DFT results

alumina (space group R3m), +1.2% isotropic strain within the (10-10) plane / HSE06+BSE / real part of the complex refractive index at 589 nm with excitonic effects: 1.842 [observed: unstrained Al2O3 (corundum, R-3c): refractive index = 1.77 (298 K)]
osmium ruthenium antimonide OsRuSb4 (space group P2/m) / DFT-r2SCAN / E_f: -0.2 eV per atom
intermetallic Mn7Al2 (space group P-3m1) / PBEsol+SOC (remark: doubtful) / magnetization M: 0.3 μB/atom
Ca4Al3GaAs4O4 (space group P1) / HLE16 / orientationally averaged electronic relative permittivity εr,∞: 5.653 / long-wavelength index of refraction (isotropic average): 2.377
SrGa2Se2Te2 (space group Cccm) / rev-vdW-DF2 / E_f: -0.9 eV per atom
Cu2HgGeSe2Te2 (space group Fmm2), -1.6% biaxial strain in the (010) plane / DFT-r2SCAN / longest Te bond length in the first coordination shell: 2.786 Å / out-of-plane strain normal to (010): 1.256 %
potassium nitrite (space group C2) / GAM / isotropic shear modulus μ (Hill approximation): 4.83 GPa / E_Hill: 13.36 GPa / polycrystalline Poisson's ratio ν (Hill average): 0.382 / longitudinal wave speed cL in a polycrystal: 3.666 km s⁻¹ / polycrystalline shear wave velocity: 1.601 km s⁻¹
Zn2SnGeN4 (space group Pc) / DFT-PBEsol / hole effective mass mh* harmonically averaged over directions: 0.322 m0 / isotropic shear modulus μ (Hill approximation): 80.08 GPa / E_Hill: 206.3 GPa / max. Γ phonon freq. (computed cell): 709.1 1/cm / alloy formation enthalpy from the Pna21 parent compounds ZnGeN2 and ZnSnN2: 4.104 meV atom⁻¹ / polycrystalline Poisson's ratio ν (Hill average): 0.288
ScHgGaAl (space group Pmmm) / DFT-HSE06 (remark: without LO-TO splitting) / maximum zone-center phonon frequency (no LO-TO splitting): 283 1/cm
Mg4GeSe3S2 (space group Cm) / DFT-PBEsol / average volume per atom: 20 Å^3/atom
CaCu2O4 (space group I41/a) / AM05 / average volume per atom: 11 Å^3/atom
ScVO2Cl2 (space group Pmm2) / HSE06+D3(BJ) / magnetization M: 0.3 μB/atom
intermetallic CrNi2Ag (space group P4/mmm) / N12 / lowest Γ-point phonon frequency excluding acoustic modes (imaginary reported as negative): 93.43 1/cm
Sn2W2S3Se5 (space group Pm) / r2SCAN+rVV10 / average volume per atom: 23 Å^3/atom
LiHg2BSe4 (space group I-4), -3% isotropic strain within the (001) plane / WC / computed smallest direct gap: 0.940 eV
lithium scandium tin oxide LiScSn2O6 (space group R3), +2.4% uniaxial strain parallel to [0001] / DFT-PBEsol / average volume per atom: 12 Å^3/atom
Al4Sb3As (space group R-3m) / r2SCAN+rVV10 / average volume per atom: 22 Å^3/atom
elpasolite cesium sodium indium chloride / DFT-PBEsol / lowest Γ-point phonon frequency excluding acoustic modes (imaginary reported as negative): 22.92 1/cm
intermetallic MnPt2 (space group Immm) / SCAN (remark: not the ground state) / magnetization M: 1.4 μB/atom
CaPdO3 (space group P63mc) / DFT-HSE06 / crystallographic density Dx: 4.722 g/cm³ / average nearest-neighbor distance: 2.030 Å / lattice parameter along the a axis: 5.465 Å / lattice constant c: 5.288 Å / average distance from the Ca site to its 9 nearest neighbors: 2.725 Å
tin germanide SnGe5 (space group P6_3mc) / r2SCAN+SOC (remark: doubtful: it includes the strain energy of another functional's geometry) / E_f: 0.1 eV per atom
tin lead silicide Sn2Pb3Si3 (space group R3m) / DFT (LDA) (remark: without LO-TO splitting) / maximum zone-center phonon frequency (no LO-TO splitting): 534 1/cm
La3P2S (space group P-3m1) / DFT-HSE06 / average volume per atom: 27 Å^3/atom
SnSi2Ge2 (space group Cm) / DFT-HSE06 / hole effective mass mh* harmonically averaged over directions: 0.135 m0 / alloy formation enthalpy from the C2/m parent compounds SnSi4 and SnGe4: 12.68 meV atom⁻¹